{"formula": "monoclinic HfO2(-111) fluorinated to 18.3 F atoms/nm²", "case": "C atom (bonded to 3 H and N; C-N 1.49 Å) of intact adsorbed Ta(NMe2)5, areal coverage of 0.76 per square nanometer", "xc": "r²SCAN+rVV10", "remark": "the surface is metastable, as it has a lower form; a bond of the surface opens", "d_min(C–H) [Å]": 1.09, "longest C–H bond length [Å]": 1.10, "z − z(top heavy atom of the adsorbate-free surface) [Å]": 1.8}